First-principles data

the RuAl (110)–scheelite-type LiYF4 (101) interface was studied in r2SCAN+rVV10, where its film–substrate separation equals 1.91 Å.

Within r2SCAN+rVV10, R-3m Bi(01-12) on Fm-3m LaBi(100) is found to have a work of separation (WoS) of 0.81 J/m², a shortest interfacial contact distance of 3.61 Å and a contact potential difference Φ(Bi) − Φ(LaBi) of 0.33 eV.